First-principles data

[r2SCAN+U] NdAlO3 [R-3c, No. 167]: ΔEf = -3.67 eV per atom; vs experiment: formation enthalpy = -1794.1 kJ/mol (perovskite, 298 K)
[r2SCAN+rVV10] PdAlTe2 [P-3m1, No. 164]: ΔEf = -0.35 eV per atom